Computed values

Formula & Space group & Case & Method & Remark & Result \\
\hline
Ti$_{6}$O & P$\bar{3}$1c, #163 & r2SCAN structure & r2SCAN + Boltzmann transport with a constant mean free path & this method missed its lab check; the bands' parts of the mean Hall coefficient nearly cancel, so unequal scattering could change even its sign & apparent carrier density 1/(e·abs(⟨R$_{H}$⟩)) at 295 K 2.26 ×10²² cm⁻³; Hall mobility μ$_{H}$ at 295 K per nanometer of mean free path 1.12 cm²/Vs \\
MoOF on the (110) surface of molybdenum precovered with 8.9 carbon atoms per nm² & - & 1.12 nm² cell & optB88-vdW//rev-vdW-DF2 & the same calculation in rev-vdW-DF2 missed its lab check on clean surfaces; the surface itself rearranges; the layer rearranges into a higher form than its reference, and a lower one may exist; an adsorbed state may be short-lived; the layer has a lower arrangement that the search missed; may include a further rebuilding of the surface & adsorption energy, with more negative values meaning stronger binding -6.32 eV; change in adsorption energy relative to the clean surface (positive = weaker binding) -0.78 eV \\
clean ($\bar{1}$11)-oriented slab of monoclinic ZrO$_{2}$ & - & etch step *Zr + *OH + HCl(g) → *Zr-Cl + H2O(g) (HCl turning OH into H2O; once the site has reacted with 1 HCl), 1.33 nm² cell & HSE06-D3(BJ)//r2SCAN+rVV10 & not checked against measurements; other bonds change too & ΔE$_{rxn}$ (separated reactants → separated products) -0.39 eV; ΔE$_{rxn}$ (separated reactants → separated products, most favourable site found) -0.46 eV; reaction energy of the product desorption step 0.62 eV \\
PH$_{3}$(a) → PH$_{2}$(a) + H(a) on NiAl(110)-Al/Ni & - & - & RPBE//rev-vdW-DF2 & not checked against measurements & reaction energy with each species adsorbed separately -0.19 eV \\
gas-phase reaction MoO2Cl → MoOCl + O & - & - & rev-vdW-DF2//PBE0-D3(BJ) & not checked against measurements & heat of reaction, ΔH, at 298 K 684.8 kJ/mol \\
non-crystalline In-Ga oxide of metal composition In:Ga = 1:1 & - & In atom (with a share of the trapped electrons; neighbours O at 2.02, 2.16, 2.38 and 2.53 Å; nearest metal In at 2.94 Å; 1.75 Å from the defect) at an O vacancy (charge 0; the missing O was bonded to 4 In; nearest metals In at 1.7 Å, In at 2.1 Å, In at 2.5 Å, In at 2.6 Å and Ga at 3.8 Å) & LAK ΔSCF on r2SCAN geometries & not checked against measurements; a learned potential made the glass; includes a lasting rearrangement of the glass & E$_{B}$(In 3d) − ⟨E$_{B}$(In 3d, defect-free film)⟩ -0.71 eV \\
gas-phase elimination of atomic hydrogen from IrO$_{2}$H⁺ yielding IrO$_{2}$⁺ & - & - & ωB97M-V//ωB97X-D3(BJ) & not checked against measurements & energy of dissociation at 0 K 3.09 eV \\
silicon dangling bond with two O back-bonds and one Si back-bond near the SiO$_{2}$/Si(001) interface (model no. 2) & - & 0.9 Å into the amorphous SiO2 from interface 1, total charge 0, reaction: Si-H → H in one of that atom's back bonds & RPBE + transition-state theory with a kT/h prefactor & one path at one site in one model; the bonds that change differ from those named; the same calculation in HSE06 missed its lab check & log10 of the ZPE-corrected forward rate constant in s⁻¹ at 125 °C -16.5; log10 of the ZPE-corrected forward rate constant in s⁻¹ at 400 °C -4.3; log10 of the ZPE-corrected reverse rate constant in s⁻¹ at 125 °C -1.0; log10 of the ZPE-corrected reverse rate constant in s⁻¹ at 400 °C 4.9 \\
CpH adsorbed on Si-terminated CoSi2(111) & - & - & detailed balance with unit sticking on rev-vdW-DF2 & this method missed its lab check on binding energies & lg(k$_{des}$/s⁻¹) at T = 200 °C 7.9; lg(k$_{des}$/s⁻¹) at T = 300 °C 9.7; lg(k$_{des}$/s⁻¹) at T = 400 °C 11.0 \\
InGaZnO$_{4}$ (amorphous, low density, 5.53 g/cm³) & - & O atom (bonded to 1 Ga and 2 Zn; 3.61 Å from the defect) at an O vacancy (charge +2; the missing O was bonded to 2 In and 1 Ga; nearest metals In at 2.1 Å, In at 2.5 Å, Ga at 2.6 Å, Ga at 3.2 Å and Zn at 3.6 Å) & HSE06 on r2SCAN geometries & such values missed their lab check; a learned potential made the glass; includes a lasting rearrangement of the glass & ¹⁷O NMR quadrupolar coupling parameter C_Q 5.78 MHz \\
adsorbed MoCl$_{5}$ on tetragonal MoSi$_{2}$(112) (Si termination, 19.4 Mo/nm² preadsorbed) & - & 1.24 nm² cell & RPBE//rev-vdW-DF2 & the same calculation in rev-vdW-DF2 missed its lab check on clean surfaces; the surface itself rearranges; the layer rearranges into a lower form than its reference; an adsorbed state may be short-lived; it may split as it lands & adsorption energy, with more negative values meaning stronger binding -6.37 eV \\
gas-phase reaction TiF(OMe)3 → Ti(OMe)3 + F & - & - & PBE0-D3(BJ) & - & bond dissociation enthalpy (BDE) at 298 K 553.3 kJ/mol; ΔS(298 K, 1 bar) for the reaction 176 J/(mol K) \\
non-crystalline Ga-Zn oxide of metal composition Ga:Zn = 1:2 & - & O atom (bonded to 1 Ga and 2 Zn; 1.73 Å from the defect) at interstitial H (charge +1; as a hydroxyl; nearest metals Ga at 2.4 Å, Zn at 2.4 Å, Zn at 2.4 Å, Zn at 2.7 Å and Zn at 2.9 Å) & HSE06 on r2SCAN geometries & such values missed their lab check; a learned potential made the glass; includes a lasting rearrangement of the glass & ¹⁷O NMR quadrupolar coupling parameter C_Q 3.70 MHz \\
aqueous cleavage of the Si-O bond of Si(CH3)3-OSiH3 (a cluster model of a low-k organosilicate) by water (helped by NH4⁺) & - & 3 further explicit waters, etchant at 1 mol/L, direct path with no adduct & LC-ωPBE-D3(BJ)/SMD//B3LYP-D4 & this method missed its lab check & G$_{rel}$ of the reactant complex (RC) at 25 °C, with the infinitely separated reactants set to zero 27.9 kJ/mol; Gibbs energy of the transition state relative to the separated reactants (Si-O forms, Si-O breaks and H transfer, 25 °C) 122.2 kJ/mol; Gibbs free energy of the product complex relative to the separated reactants at 25 °C 39.0 kJ/mol \\
amorphous fluorinated silicon oxide (SiOF) with 7 at.% fluorine (simulation cell Si$_{36}$F$_{8}$O$_{68}$) & - & reaction Si-O + H2O → Si-OH + H-O of one molecule with one Si-O bond, at one 1.63 Å bond picked as typical, with the attacked Si bonded to 4 O, and the leaving O to 2 Si at an angle of 130° to the bond, before the molecule comes & r2SCAN+rVV10 & the glass is a bond-switching model & atoms-in-molecules (AIM) charge on the Si undergoing attack 3.27 e; leaving O Bader charge -1.63 e \\
gaseous Ga(CH2SiMe3)Cl2 & - & name: dichloro(trimethylsilylmethyl)gallium & B2GP-PLYP-D3(BJ)//ωB97X-D3(BJ) & not checked against measurements & IE_ad 9.42 eV; EA_adiab 1.19 eV; vertical electron detachment energy of the anion 2.34 eV \\